Task: estimate the GGA-PBEsol result for inverse spinel dimagnesium titanate [Imma] (biaxially strained by -3% in the (010) plane) (remark: doubtful).
Answer: me* 1.62 mₑ

Task: estimate the PBEsol+DMFT result for ordered NiWS1.5Se2.5 [P3m1].
Answer: largest persistent d-electron local moment in the paramagnet 0.095 μ_B, largest instantaneous d-electron local moment 1.100 μ_B and quasiparticle mass renormalization 1.078

Q: What does AM05 give for chalcopyrite CuTlTe2 (remark: doubtful: it includes the strain energy of another functional's geometry)?
A: The formation enthalpy is 0.0 eV per atom.
In experiments on CuTlTe2 (phase not stated), the formation enthalpy is -0.188 eV/atom (298 K, EMF).

Q: What does r²SCAN give for NbSn [I4/mmm]?
A: The average volume per atom is 23 Å^3/atom.

Task: estimate the HSEsol result for Nb3Ni2 [P63/mmc].
Answer: mean density of states in a window of roughly ±0.2 eV centred on EF 0.816 states/eV per atom

Q: What does LDA give for AuAlGeSe4 [I-4]?
A: The bulk modulus B is 47 GPa.

Task: estimate the r²SCAN result for an isolated sheet of ZrSnSe4 (under an in-plane biaxial strain of +1%).
Answer: E_strain 1.795 meV atom⁻¹ and avg. in-plane σ2D (tension > 0) 0.727 N/m

Task: estimate the r²SCAN result for La2Ni2O5 [C2/c] (at a pressure of 6 GPa).
Answer: unit cell dimension a 7.765 Å, unit-cell parameter b 7.637 Å, length of lattice vector c 7.358 Å, crystal density 7.244 g/cm3, mean distance to the closest neighbouring atom 1.975 Å and minimum distance from La to its nearest neighbors 2.377 Å

Q: What does MS0 give for CoNi3Al2 [Pmmm] (spins up-up-down) (remark: doubtful)?
A: The total energy relative to the calculation initialised with parallel magnetic moments is -2.805 meV per Co atom.

Q: What does LDA give for Ti2ZrCo3 [P4/mmm]?
A: The lowest zone-centre optic mode frequency (negative when imaginary) is 90.00 cm^-1.

Q: What does r2SCAN+D4 give for Ag2Cu5 [I4/mmm] (initial structure: I4/mmm)?
A: The calculated electronic band gap is 0.0 eV.

Q: What does SevenNet-l3i5 (machine-learned potential) give for cubic perovskite BaNpO3?
A: The average volume per atom is 17 Å^3/atom.

Q: What does HSE give for CuPt-ordered InP0.5As0.5?
A: The calculated electronic band gap is 0.6 eV.

Task: estimate the LAK result for TiRu2Ni [P4/mmm].
Answer: calculated electronic band gap 0.0 eV

Q: What does GGA-PBEsol give for Co2Pd2Si [Cmmm]?
A: The formation enthalpy is -0.1 eV per atom.

Q: What does r²SCAN give for SrIrPd [Imma] (constrained to the SrIrNi lattice)?
A: The mean distance to the closest neighbouring atom is 2.795 Å and the mean distance d_avg of the 6 nearest atoms from the Pd site is 2.674 Å.

Task: estimate the SOGGA result for ordered Hf0.5Zr0.5C [P-3m1].
Answer: average volume per atom 12 Å^3/atom

Task: estimate the PBEsol+D3(BJ) result for CuAgAl2S2Te2 [C2] (P1-type order, 50% pairs of dissimilar atoms) (remark: doubtful: it includes the strain energy of another functional's geometry).
Answer: energy per atom referenced to the P1-ordered phase with 67% unlike pairs 23.35 meV atom⁻¹

Task: estimate the LDA result for Sb3Ga3N5As [P3m1] (at a pressure of 1 GPa).
Answer: calculated electronic band gap 0.0 eV

Q: What does HSE give for ordered CdGeSb1.5P0.5 [C2] (constrained to the Zn2Ge2Sb3P lattice)?
A: The calculated electronic band gap is 0.9 eV.

Q: What does r²SCAN give for V3PtN [Pm-3m]?
A: The Poisson's ratio νH in the Hill approximation is 0.302, the aggregate compressional wave velocity VP is 6.544 km s⁻¹, the S-wave velocity of the polycrystalline material is 3.482 km s⁻¹ and the elastic-constant Debye temperature TD is 506.6 K.

Q: What does LDA give for In2Ga2BSb5 [R3m]?
A: The mean density of states in a window of roughly ±0.2 eV centred on EF is 0.076 states/eV per atom.

Task: estimate the rMS-RPBEl result for ZrFe2In5 [I4/mmm] (remark: doubtful: it includes the strain energy of another functional's geometry).
Answer: formation enthalpy 0.0 eV per atom

Q: What does HSE give for an isolated sheet of gadolinium triiodide?
A: The calculated electronic band gap is 2.7 eV.

Task: estimate the LAK result for Zr2Fe2GeSb [I-42d] (ferromagnetic (001) planes stacked antiferromagnetically) (remark: doubtful: it includes the strain energy of another functional's geometry).
Answer: relative energy vs. the run started from ferromagnetic order 26.93 meV per Fe atom

Task: estimate the HSEsol result for Ti4CrC2N3 [I4mm] (remark: not the ground state).
Answer: calculated electronic band gap 0.0 eV

Q: What does PET-MAD-S 1.6 (machine-learned potential) give for BaMoSe4 [I41/a]?
A: The bulk modulus B is 28 GPa.

Q: What does GGA-PBEsol give for CoPt2Ni9 [P-3m1] (biaxially strained by -0.5% in the (0001) plane)?
A: The calculated electronic band gap is 0.0 eV.

Q: What does MEAM (force field) give for Co9Cu5 [Amm2] (biaxially strained by +3.6% in the (001) plane)?
A: The E_strain is 20.80 meV atom⁻¹ and the average in-plane stress (tensile positive) is 8.468 GPa.

Q: What does r²SCAN give for Ag2CaSiS4 [Pmn21] (+3% biaxial strain in the (001) plane)?
A: The longest S–X distance (X = first-shell neighbor) is 2.164 Å and the strain perpendicular to the (001) plane is -3.938 %.

Q: What does r²SCAN give for InGaAl8As4P6 [Pm]?
A: The direction-averaged hole mass mh (harmonic mean) is 0.310 mₑ.

Task: estimate the rVV10 result for carbon diselenide [P42/mnm] (at a pressure of 4.5 GPa) (remark: without LO-TO splitting).
Answer: maximum zone-center phonon frequency (no LO-TO splitting) 1242 cm^-1